DFT (r2SCAN) predicts that a substitutional scandium impurity at the hafnium site (Sc_Hf) (8-fold site) in hexagonal Hf5Ir3 in P63/mcm (1 in 20) has a density of states within about 0.4 eV of the Fermi level of 0.816 states/eV per atom. hybrid DFT (HSE06) predicts that hexagonal LaNiGa in P63/mmc has a density of states within about 0.4 eV of the Fermi level of 0.751 states/eV per atom.